First-principles data

[r²SCAN] H2Mg2PRa2Sb [Pm]: mixing energy relative to RaMgPH and RaMgSbH in the P3m1 structure = 8.841 meV atom⁻¹